## clean Si(100)-p(2×2) asymmetric-dimer surface after addition of 10.2 Cl/nm², one impact of a neutral 25 eV Ar atom, incident along the normal, aimed at a point 0.1 Å from the highest Si atom, on a line that passes 1.85 Å from Cl 1.0 Å above the top and 0.10 Å from Si at the top, slab at 0 K, depths below the host's highest atom, negative above it
r2SCAN molecular dynamics results
remark: one trajectory, not a mean
distance of the incident particle from the nearest target atom 53 fs into the simulation: 2.48 Å
distance of the incident particle from the nearest target atom 77.9 fs into the simulation: 2.87 Å
distance of the incident particle from the nearest target atom 101.9 fs into the simulation: 3.32 Å
distance of the incident particle from the nearest target atom 125.9 fs into the simulation: 3.94 Å